Calculated properties

Calculations on an isolated W adatom on Mo(110) with 25% Cr in the top layer with RPBE (remark: the same calculation in r2SCAN+rVV10 missed its lab check on metal adatoms; the added element's arrangement is assumed) yield an adsorption energy from the free atom (negative if bound) of -6.336 eV. Calculations on a single Pb adatom on monolayer 1T-ZrS2 with rev-vdW-DF2 (remark: the same calculation in r2SCAN+rVV10 missed its lab check on metal adatoms) yield an adsorption energy from the free atom (negative if bound) of -2.677 eV.